| formula | space group | system | method | remark | result |
|---|---|---|---|---|---|
| RuCu<sub>3</sub>Ni<sub>5</sub> | No. 44 | - | MACE-MPA-0 (machine-learned potential) | - | transverse speed of sound in a polycrystal 2.802 km/s; elastic Debye temperature 411.8 K |
| Ag<sub>2</sub>H<sub>2</sub>OFI | No. 4 | S incorporated on the F sublattice, 1 out of 4 | DFT-r2SCAN | - | lattice constant a 5.011 Å; lattice constant b 7.984 Å; lattice constant c 6.176 Å; mean distance from the doped site to its 2 nearest neighbours 2.088 Å; change in volume per atom 7.969 % |
| Mg<sub>4</sub>AlSn | No. 123 | - | DFT-r2SCAN | - | density of states within about 0.4 eV of the Fermi level 0.330 states/eV per atom |
| Mg<sub>3</sub>PdAl | No. 59 | - | rev-vdW-DF2 | doubtful: it includes the strain energy of another functional's geometry | formation energy -0.30 eV per atom |
| MAX-phase Ti<sub>2</sub>GaC | - | B incorporated on the C sublattice, 1 out of 8 | DFT-HSE06 | - | substitution energy 1.54 eV |
| TiCrC(11-20) | No. 160 | film thickness 8.9 Å | DFT-r2SCAN | - | surface energy 2.92 J/m² |
| Sc<sub>4</sub>Sb<sub>3</sub>Se | No. 25 | Te incorporated on the Se sublattice, 1 out of 4 | DFT-HSE06 | - | substitution energy 0.59 eV |
| ThIrSi<sub>3</sub> | No. 107 | neutral interstitial H atom, biaxially strained by -2% in the (001) plane (ordered-cell indices), supercell of 25 atoms | DFT-PBEsol | - | density of states within about 0.4 eV of the Fermi level 0.387 states/eV per atom |
| B2 PdAl | - | Ge incorporated on the Al sublattice, 1 out of 16 | MACE-MPA-0 (machine-learned potential) | - | substitution energy 1.31 eV |
| GdAl<sub>2</sub>Si<sub>2</sub> | No. 164 | neutral Si antisite on the Al site, 30 atoms/cell | DFT-PBEsol | - | mean outward shift of the defect site's first shell of neighbours -0.073 Å; largest shift of a host atom 0.150 Å |
| ordered MoSe<sub>0.5</sub>Te<sub>1.5</sub> | No. 10 | I incorporated on the Se sublattice, 1 out of 4 | DFT-HSE06 | - | calculated widest gap near the Fermi level 0.606 eV; calculated gap between filled and empty levels 0.000 eV |
| PdPtGe(100) | No. 119 | film thickness 6.0 Å | DFT-HSE06 | - | calculated band gap 0.00 eV |
| ordered PbSe<sub>0.5</sub>Te<sub>0.5</sub>(100) | No. 31 | film thickness 6.8 Å | WC | - | electron affinity 4.05 eV |
| NbSn<sub>3</sub>S<sub>8</sub> | No. 10 | two-dimensional structure, 1 layer thick | HSE06+D3(BJ) | doubtful: it includes the strain energy of another functional's geometry | formation energy -0.59 eV per atom |
| rutile-type iridium oxide(100) | - | film thickness 4.5 Å | MACE-MPA-0 (machine-learned potential) | - | surface energy 1.62 J/m² |
| ScTaS4 | P2/m | - | HSE06+D3(BJ) | - | calculated widest gap near the Fermi level 0.694 eV; calculated gap between filled and empty levels 0.694 eV |
| CuI<sub>3</sub> | No. 2 | neutral I antisite on the Cu site, supercell size: 32 atoms, chemical potential limit: Cu-rich | MACE-MPA-0 (machine-learned potential) | - | formation energy 0.74 eV |
| ordered Rb<sub>0.5</sub>Li<sub>0.5</sub>Br(001) | No. 71 | film thickness 7.7 Å | DFT-HSE06 | - | calculated smallest direct gap 4.966 eV |
| PtCu6 | R-3m | neutral Pt-on-Cu antisite (site 2 of 3), 28-atom cell | SG4 | - | density of states within about 0.4 eV of the Fermi level 0.328 states/eV per atom |
| BaGeAsP | I212121 | - | r2SCAN+D3(BJ) | doubtful: it includes the strain energy of another functional's geometry | formation energy -0.71 eV per atom |
| NiAu<sub>4</sub>Zn<sub>3</sub>(110) | No. 123 | film thickness 11.1 Å | DFT-HSE06 | - | density of states within about 0.2 eV of the Fermi level 0.260 states/eV per atom |
| La2Mn2CGe2 | C2/m | (010) surface, 8.2 Å film | MACE-MPA-0 (machine-learned potential) | - | surface energy 1.26 J/m² |
| Mn<sub>3</sub>Al<sub>4</sub> | No. 139 | neutral Mn vacancy defect (8-fold site), supercell size: 35 atoms, chemical potential limit: Al-rich | PET-OMat-S (machine-learned potential) | - | formation energy 0.37 eV |
| VRh5 | - | (010) film, about 11 Å thick, with Ir for the outermost Rh | DFT-PBEsol | - | mean distance to the nearest neighbour 2.570 Å; height between the outermost atoms 9.220 Å; distance from a replaced site to the nearest atom of the rest of the film 2.511 Å |
| LaCuGa6 | P4/mmm | - | DFT-r2SCAN | - | density of states within about 0.4 eV of the Fermi level 0.245 states/eV per atom |
| ordered ZnS<sub>0.5</sub>Se<sub>0.5</sub> | No. 26 | neutral Se vacancy defect (site 2 of 2), 32 atoms/cell | r2SCAN0 | - | calculated widest gap near the Fermi level 3.298 eV; calculated gap between filled and empty levels 3.298 eV |
| MgIrO<sub>4</sub> | No. 30 | P incorporated on the O sublattice (next to 2 Ir and 1 Mg), 1 out of 16 | DFT-HSE06 | doubtful: the cells may be in different spin or electronic states, so their differences needn't come from the stated change | substitution energy -0.09 eV |
| Zr3CP | Cmcm | (100) surface, 3.4 Å film | DFT-r2SCAN | - | mean distance to the nearest neighbour 2.244 Å; distance between the film's outermost nuclei 2.498 Å; shortest distance between two atoms 2.091 Å |
| ScTiN | No. 62 | - | optB86b-vdW | doubtful: it includes the strain energy of another functional's geometry | formation energy -1.37 eV per atom |
| Sc2Cu2Zn | P4/mbm | - | MACE-MPA-0 (machine-learned potential) | - | formation energy -0.27 eV per atom |
| CaLa<sub>2</sub>As<sub>2</sub>(100) | No. 127 | film thickness 8.0 Å | DFT-HSE06 | - | calculated band gap 0.00 eV |
| HfTiV<sub>2</sub>Ge<sub>2</sub> | No. 107 | Mg incorporated on the Ti sublattice, 1 out of 5 | DFT-HSE06 | - | density of states within about 0.4 eV of the Fermi level 0.399 states/eV per atom |